Calculated properties

According to r2SCAN on HSE06 geometries, N on O's site next to Si on Al's site in θ-Al2O3 in C2/m (charge +1, spin 1/2, on the Al site with 4 O at a mean 1.77 Å and the O site with 3 Al at a mean 1.79 Å, about C1 symmetry, nucleus: Al with 5 O at 1.87 to 2.00 Å and 1 N at 1.97 Å, 1.97 Å from the atom with the most spin) (remark: the isotropic part lacks core polarization) has an isotropic ²⁷Al hyperfine coupling a of -23.5 MHz and an axial ²⁷Al hyperfine coupling b (A∥ = a + 2b) of 0.52 MHz.
According to HSE06 hybrid DFT, a vanadium dopant on an aluminum site in w-AlN (charge -1, spin 3/2, about C1 symmetry, nucleus: Al with 4 N at 1.83 to 1.91 Å, 3.11 Å from the atom with the most spin) (remark: the isotropic part lacks core polarization) has an isotropic ²⁷Al hyperfine coupling a of 6.09 MHz and an axial ²⁷Al hyperfine coupling b (A∥ = a + 2b) of -0.52 MHz.